Calculated properties

Formula & Symmetry & Case & Theory & Remark & Result & observed \\
\hline
Ag$_3$Cd & Pm-3m & fixed Ag$_3$In cell & PET-OMAD-S (machine-learned potential) & - & K$_0$ 87 GPa & - \\
Cu$_7$In & Fm-3m & - & LAK & doubtful: it includes the strain energy of another functional's geometry & E$_{form}$ 0.07 eV atom⁻¹ & - \\
Au$_2$Ga$_2$Sr & P4/nmm & - & PBEsol+D3(BJ) & - & volume 20.3 A^3/atom & - \\
CaCdHP & P6$_3$mc & +2% (0001) biaxial strain & PBEsol & doubtful: two programs disagree under PBEsol & directional harmonic mean hole mass ⟨1/m$_h$*⟩⁻¹ 0.615 m0 & - \\
Fe2CoNiB4 & Amm2 & +1% biaxial strain in the (010) plane & PBEsol+DMFT & - & calculated band gap 0.00 eV & - \\
F$_6$IrNa$_2$ & P-31m & under 5 GPa pressure & PBEsol & - & density of states within about 0.2 eV of the Fermi energy 0.822 states/eV per atom; spin polarisation in the vicinity of the Fermi level -97.94 %; largest local spin magnetic moment μ$_{spin}$ 0.547 μB & - \\
urea phase IV (CH$_4$N$_2$O) & - & under 2 GPa pressure & r2SCAN+D3(BJ) & without LO-TO splitting & highest Γ-point phonon frequency 3613 cm⁻¹ & - \\
HfPtSn$_2$Te$_8$ & P2/m & - & r2SCAN+D3(BJ) & - & E$_{form}$ -0.37 eV atom⁻¹ & - \\
Ca$_3$In$_2$Li$_4$ & C2/m & - & r2SCAN & - & density 2.835 g/cm3; average nearest-neighbor distance ⟨d$_{NN}$⟩ 2.783 angstrom; lattice parameter a 9.493 angstrom; b-axis lattice constant 5.118 angstrom; c 10.15 angstrom; β (conventional cell) 116.3 degrees & - \\
fluorite-type AuIn$_2$ & - & under +1.8% shear between [001] and [110] & OFR2 & doubtful: the k-mesh, or the interpolation on it, may be too coarse & density of states within about 0.2 eV of the Fermi energy 0.344 states/eV per atom; Fermi velocity averaged over the Fermi surface 11.46 10⁵ m/s & - \\
A15 AuTa$_3$ & Pm-3n & [110] axis strained uniaxially by +2.4% & HSE06 & - & calculated band gap 0.00 eV & unstrained AuTa3 (A15, Pm-3n): band gap = 0 eV (a metal, no gap) \\
CuMn$_3$ & Pmmn & [001] axis strained uniaxially by -2.25% & PBEsol+DMFT & - & calculated band gap 0.00 eV & - \\
Sc3CAs & Cmcm & - & r2SCAN+SOC & - & volume 17.3 A^3/atom & - \\
AgHRaS & P4/nmm & - & PBEsol & - & volume 21.2 A^3/atom & - \\
SiH2F2 & C2/c & - & r2SCAN+D3(BJ) & doubtful & volume 12.2 A^3/atom & - \\
CoHf$_3$IrSi$_4$ & Cm & - & PBEsol & - & volume 15.4 A^3/atom & - \\
Na$_3$PSe$_4$ & Pmn2$_1$ & - & HLE17 & doubtful & directional harmonic mean hole mass ⟨1/m$_h$*⟩⁻¹ 2.640 m0 & - \\
BaK$_2$MnO$_8$V$_2$ & P-3m1 & - & EV93 & - & magnetic moment 0.36 μ_B/atom & - \\
Cs$_2$Li$_2$O$_4$Rh & Immm & +1% (001) biaxial strain & PET-OMat-S (machine-learned potential) & - & volume 16.9 A^3/atom & - \\
S$_2$Se$_3$TeW$_3$ & Cm & under +6.75% shear between [100] and [010] & HSE06+D3 & - & calculated minimum vertical band gap 1.837 eV; median optical excitation energy 5.086 eV; strain energy E$_s$ 24.69 meV atom⁻¹; σ$_{shear}$ 5.822 GPa & - \\
C$_4$H$_{12}$F$_4$O$_2$Se$_2$Sn$_2$ & P-1 & under 0.5 GPa pressure & r2SCAN+D3(BJ) & - & electron band mass 1.48 m0 & - \\
Al3S4 & P-43m & - & HSE06 & doubtful: it includes the strain energy of another functional's geometry & E$_{form}$ -0.95 eV atom⁻¹ & - \\
In$_2$Ni$_5$ & Cccm & - & WC & - & density of states within about 0.4 eV of the Fermi energy 1.040 states/eV per atom & - \\
LaNi$_4$Si$_4$Y & Cmmm & - & PBEsol & - & Debye temperature from elastic constants 442.6 K & - \\